DFT results

a neutral Mn atom interacting with a neutral Ta atom in vacuum (lowest electronic state found, spin-unrestricted) was studied in scalar-relativistic Hartree-Fock (remark: unlike r2SCAN's), where its net number of unpaired spins (0.7 Å apart) equals 0.00.
Within scalar-relativistic PBE0, an isolated pair of neutral Li and Cs atoms (lowest electronic state found, spin-unrestricted) (remark: unlike r2SCAN's) is found to have a net number of unpaired spins (1.6 Å apart) of 0.00, a net number of unpaired spins (1.8 Å apart) of 0.00 and a net number of unpaired spins (2 Å apart) of 0.00.
Within r2SCAN, the C-doped (11-22)[1-100] symmetric tilt GB in hcp Ru (one solute atom per 0.95 nm²) (remark: only its sign was checked against measurements; the host has moments that may be an artifact) is found to have a Rice-Wang change in the work of separation per solute atom (negative if embrittling) (solute at its most stable site on either fracture surface) of -0.90 eV and a change in the work of separation per area (solute at its most stable site on either fracture surface) of -0.15 J/m².
Within r2SCAN+rVV10, the reaction HfI4 → HfI3* + I* at a full inhibitor layer of butanethiol (bound by BuSH → C4H9S* + ½ H2; 6.1 per nm²) on bare Cu(111) surface (1.48 nm² cell) (remark: an inhibitor lifts off the surface, over an unknown barrier; an unconfirmed saddle; includes a rearrangement of the surface; the inhibitors move aside, over an unknown barrier) is found to have a reacting Hf-I distance at the transition state of 3.54 Å and a reacting I-Cu distance at the transition state of 3.03 Å.
The reaction O-H* + Ru(EtCp)2 → O-Ru(EtCp)* + EtCpH (Ru(EtCp)2 = bis(ethylcyclopentadienyl)ruthenium) at a full inhibitor layer of butyl(dimethylamino)dimethylsilane (bound by SiMe2(nBu)(NMe2) + H* → SiC6H15* + C2H7N; 2.1 per nm²) on amorphous SiO2 with 4.1 OH per nm² (1.45 nm² cell, gas at 10 Pa) was studied in transition-state theory on rev-vdW-DF2//r2SCAN+rVV10 (remark: not checked against measurements; an unconfirmed saddle; one patch of a glass that a learned potential made; the slab has a lower form; with estimated vibrations), where its Arrhenius activation energy of the reaction from the adsorbed state (250 °C) equals 2.64 eV, its log10 of the rate constant of the reaction from the adsorbed state in s⁻¹ (250 °C) equals -14.4, its log10 of the reverse rate constant in s⁻¹ (250 °C) equals 8.6 and its log10 of the reaction probability per collision (250 °C) equals -27.1.
Within r2SCAN, a Bi-for-In substitution (Bi_In) in bixbyite indium oxide (on the In site with 6 O neighbours at a mean 2.19 Å, net spin 1 μB at charge +1 and 0 μB at charge 0) (remark: such values missed their lab check) is found to have a relaxation energy (charge +1, from the geometry of charge 0) of 0.64 eV, a Huang Rhys factor (charge +1, from the geometry of charge 0) of 12, an effective phonon energy (charge +1, along the +1/0 configuration coordinate) of 46 meV, a relaxation energy (charge 0, from the geometry of charge +1) of 0.58 eV, a Huang Rhys factor (charge 0, from the geometry of charge +1) of 11 and an effective phonon energy (charge 0, along the +1/0 configuration coordinate) of 45 meV.
Within r2SCAN, Pca2_1 Hf0.5Zr0.5O2:Si with 6.25% Si on the cation sublattice and 1.56% uncompensated O vacancies on the O sublattice (stress-free, one quasi-random Hf15Zr15Si2O63 cell) (remark: not checked against measurements; the polar phase is strongly distorted) is found to have a mean static permittivity (at fixed strain) of 26.8, a mean optical permittivity of 4.84, a static permittivity along the long axis a (at fixed strain) of 19.4, a static permittivity along b (at fixed strain) of 28.7 and a static permittivity along the polar axis c (at fixed strain) of 32.1.
Within DD-RSH-CAM, Fe on Zr's site in monoclinic ZrO2 in P21/c (remark: less sure for a partly filled d or f shell; a charge may not be stable; this method missed its lab check) is found to have a transition level above valence band (+1/0) of 1.34 eV, a transition level below conduction band (+1/0) of 4.95 eV, a transition level above valence band (0/-1) of 1.54 eV and a transition level below conduction band (0/-1) of 4.74 eV.
Within optB88-vdW//r2SCAN+rVV10, the reaction [O]* + Mo(NMe2)4 → NMe2* + [O]Mo(NMe2)3 (Mo(NMe2)4 = tetrakis(dimethylamido)molybdenum) at a full inhibitor layer of acetic acid (bound by AcOH → C2H3O* + O* + ½ H2; 3.9 per nm²) on bare Mo(110) (1.54 nm² cell) (remark: not checked against measurements) is found to have a reaction energy (from the separated reactants to the separated products) of 0.66 eV.
anatase TiO2:Ce (1 Ce_Ti per 8 f.u.) (stress-free) was studied in r2SCAN+rVV10 (remark: this method missed its lab check; these methods wrongly put other TiO2 phases below rutile), where its energy relative to the rutile phase equals -3.2 meV per formula unit.
The reaction AsH3(g) → AsH2* + H* (dissociative adsorption; AsH2 goes to the Ge atom and H to the Sn atom) at the two atoms of one dimer (bare Ge and bare Sn) on clean Ge(001)-2×1 (2.56 nm² cell) was studied in r2SCAN+rVV10, where its length of the new As-Ge bond in the product equals 2.45 Å and its length of the new H-Sn bond in the product equals 1.72 Å.
Within PBEsol ΔSCF on r2SCAN+rVV10 geometries, an Al atom (in C4H10AlO; bonded to O and C, and to Cl of the surface) of reacted AlMe2(OiPr) (split into C4H10AlClO (with Cl from the slab, with no bond to the surface) and CH3 (on Si)) on Si(100)-(2×1) with the dangling bond of every dimer atom saturated by one Cl (coverage 0.85 per nm²) (remark: its lab check passed, but had no case like this; its calibration, in a metal, may not carry over; other products may be lower) is found to have a core-level Al 2p3/2 binding energy (from the vacuum level of the adsorbate-free surface, calibrated to one measured line) of 79.40 eV.